Simulation summary

| Crystal | Symmetry | Theory | States at the Fermi level [per eV per atom] |
|---|---|---|---|
| Er2Mo2C3 | C2/m | r2SCAN meta-GGA | 0.22 |
| Al | R-3m | r2SCAN meta-GGA | 0.38 |
| V₃Mn₈Al | P3m1 | r2SCAN meta-GGA | 0.76 |
| Ca₂Ir₅Si₄ | Fmmm | r2SCAN meta-GGA | 0.40 |
| La₄IrAsS₂ | P2/m | r2SCAN+rVV10 | 0.73 |
| Zr5C4O | Immm | r2SCAN meta-GGA | 0.20 |
| Sn₂SbAs | R3m | r2SCAN+rVV10 | 0.40 |
| Sr₃PdIn₃ | C2/m | r2SCAN meta-GGA | 0.55 |
| ScRhAgIn | F-43m | r2SCAN meta-GGA | 0.55 |
| Ti6IrGa | Pm-3 | r2SCAN meta-GGA | 0.65 |
| Tb₃Se₄ | I-43d | r2SCAN meta-GGA | 0.66 |
| Mg₅RhAu₂In₂ | P4/mbm | r2SCAN meta-GGA | 0.35 |
| CaHfSe₃ | P6₃/mmc | r2SCAN+rVV10 | 0.047 |
| Sc₁₂Co₅Zn | Immm | r2SCAN meta-GGA | 0.81 |
| Mg7Au2 | P-3m1 | r2SCAN meta-GGA | 0.28 |
| AgIn₇ | Fm-3m | r2SCAN meta-GGA | 0.39 |